DFT-HSE06 predicts that TiTaRe2Mo4 [R-3m] has a calculated band-gap energy of 0.00 eV.